GGA-PBEsol run on InP in F-43m, ordered alloy with Si on 1 of 8 In sites, neutral In7SiP8 cell of symmetry F-43m, in shear on (111) along [11-2], other stresses relaxed finished: true shear stress (at 1.4% shear strain) = 0.23 GPa, true shear stress (at 3.5% shear strain) = 0.54 GPa, true shear stress (at 7% shear strain) = 0.97 GPa, true shear stress (at 10.5% shear strain) = 1.33 GPa, true shear stress (at 14% shear strain) = 1.72 GPa, true shear stress (at 17.5% shear strain) = 2.10 GPa
GGA-PBEsol run on CoSi2 (cobalt disilicide) in Fm-3m, fluorite-type structure, at 2 GPa hydrostatic tension, shear on (001) along [110] with other stresses relaxed, stress and strain relative to the dilated state finished: true shear stress (at 1.4% shear strain) = 1.32 GPa, true shear stress (at 3.5% shear strain) = 3.27 GPa, true shear stress (at 7% shear strain) = 6.26 GPa, true shear stress (at 10.5% shear strain) = 8.62 GPa
r²SCAN run on Co (cobalt metal) in P63/mmc, pure shear stress on the (11-22) plane in the [11-2-3] direction finished: true shear stress (at 1.4% shear strain) = 1.40 GPa, true shear stress (at 2.4% shear strain) = 2.37 GPa, true shear stress (at 3% shear strain) = 2.82 GPa, true shear stress (at 3.5% shear strain) = 3.21 GPa, true shear stress (at 4.4% shear strain) = 3.46 GPa
r²SCAN run on AlN (aluminium nitride) in P63mc, ordered alloy formed by replacing 1 out of every 8 N atoms with O, wurtzite, neutral Al8N7O cell (Cm), shear on the (10-10) plane in the [-12-10] direction, other stresses relaxed (remark: the cell distorts with no load, and only one orientation of that was followed) finished: true shear stress (at 1.4% shear strain) = 1.49 GPa, true shear stress (at 3.5% shear strain) = 3.81 GPa, true shear stress (at 7% shear strain) = 7.54 GPa, true shear stress (at 10.5% shear strain) = 10.9 GPa, true shear stress (at 14% shear strain) = 13.8 GPa, true shear stress (at 17.5% shear strain) = 16.1 GPa
RPBE run on FeAl (iron monoaluminide) in Pm-3m, pure shear stress on the (112) plane in the [-1-11] direction finished: true shear stress (at 1.4% shear strain) = 1.07 GPa, true shear stress (at 3.5% shear strain) = 2.61 GPa, true shear stress (at 7% shear strain) = 4.96 GPa
RPBE run on CdTe (cadmium(II) telluride) in F-43m, pure shear stress on the (111) plane in the [-1-12] direction finished: true shear stress (at 1.4% shear strain) = 0.14 GPa, true shear stress (at 3.5% shear strain) = 0.36 GPa, true shear stress (at 7% shear strain) = 0.76 GPa, true shear stress (at 10.5% shear strain) = 1.17 GPa, true shear stress (at 14% shear strain) = 1.61 GPa, true shear stress (at 17.5% shear strain) = 2.04 GPa
GGA-PBEsol run on Ge in Fd-3m, ordered alloy with As on 1 of 16 Ge sites, neutral Ge15As cell of symmetry F-43m, in shear on (111) along [11-2], other stresses relaxed finished: true shear stress (at 1.4% shear strain) = 0.34 GPa, true shear stress (at 3.5% shear strain) = 0.79 GPa, true shear stress (at 7% shear strain) = 1.45 GPa, true shear stress (at 10.5% shear strain) = 2.12 GPa, true shear stress (at 14% shear strain) = 2.71 GPa, true shear stress (at 17.5% shear strain) = 3.25 GPa
RPBE run on SiC in F-43m, in shear on (001) along [100], other stresses relaxed finished: true shear stress (at 21% shear strain) = 43.4 GPa, true shear stress (at 24.5% shear strain) = 48.2 GPa, true shear stress (at 28% shear strain) = 52.0 GPa, true shear stress (at 31.5% shear strain) = 55.5 GPa, true shear stress (at 35% shear strain) = 58.6 GPa, true shear stress (at 35.9% shear strain) = 59.4 GPa
rev-vdW-DF2 run on BN (boron nitride) in P63/mmc, layered hexagonal polymorph, sheared along [-12-10] on (10-10) planes, other stresses relaxed (remark: past the first instability in r2SCAN+rVV10) finished: true shear stress (at 3.5% shear strain) = 11.9 GPa, true shear stress (at 7% shear strain) = 23.6 GPa, true shear stress (at 10.5% shear strain) = 35.0 GPa, true shear stress (at 14% shear strain) = 45.8 GPa, true shear stress (at 17.5% shear strain) = 56.1 GPa, true shear stress (at 21% shear strain) = 65.1 GPa
GGA-PBEsol run on Ru (elemental ruthenium) in Fm-3m, shear plane (111), shear direction [11-2], isotropic tension held at 2 GPa, remaining stresses relaxed, with the hydrostatically expanded crystal as the stress and strain reference finished: true shear stress (at 1.4% shear strain) = 2.11 GPa, true shear stress (at 3.5% shear strain) = 5.24 GPa, true shear stress (at 7% shear strain) = 10.7 GPa
RPBE run on ZrO2 (zirconium(IV) oxide) in P21/c, baddeleyite-type, a < b < c setting, β = 99°, relaxed (pure) shear on the (110)[00-1] slip system finished: true shear stress (at 8.8% shear strain) = 2.67 GPa, true shear stress (at 10.5% shear strain) = 1.26 GPa
GGA-PBEsol run on Ti2AlC in P63/mmc, MAX phase, [-12-10] shear in the (10-10) plane with the other five stress components relaxed finished: true shear stress (at 1.4% shear strain) = 1.76 GPa, true shear stress (at 3.5% shear strain) = 4.39 GPa, true shear stress (at 7% shear strain) = 8.64 GPa, true shear stress (at 10.5% shear strain) = 12.6 GPa, true shear stress (at 14% shear strain) = 16.0 GPa, true shear stress (at 17.5% shear strain) = 18.1 GPa